Calculated properties

[r²SCAN on HSE06 geometries] AlN, Ga incorporated on the Al sublattice complexed with Hf incorporated on the Al sublattice, charge 0, spin 1/2, about C1 symmetry, nucleus: N with 4 Al at 1.87 to 1.90 Å, 3.56 Å from the atom with the most spin (remark: the sign means little, as η is near 1): ¹⁴N quadrupole coupling constant e²qQ/h = 0.15 MHz